We ran HISS on a (110)-oriented CoAgCu4 surface in P4mm (5.5 Å film) and found that its calculated band-gap energy is 0.00 eV.
We ran DFT (PBEsol) on NbPdSi in Pnma and found that its calculated band-gap energy is 0.00 eV.
We ran r2SCAN meta-GGA on AgVO3 in Im-3 and found that its calculated band-gap energy is 0.00 eV.
When a (100)-oriented MgCu2SiSe4 surface in I-42m (14.2 Å film) is calculated with HSE06 hybrid DFT, the calculated band-gap energy is 1.78 eV.
We ran r2SCAN meta-GGA on a (010)-oriented Ag2HgGeSeTe3 surface in Cm (4.4 Å film) and found that its calculated band-gap energy is 1.75 eV.
When Zr4CO in P2/m is calculated with r2SCAN meta-GGA, the calculated band-gap energy is 0.00 eV.
When a (11-20)-oriented Mg2CdHgTe4 surface in P3m1 (6.9 Å film) is calculated with DFT (PBEsol), the calculated band-gap energy is 1.86 eV.
We ran r2SCAN+SOC on the (001) surface of La2WN4 in Fddd (9.8 Å film) and found that its calculated band-gap energy is 1.59 eV.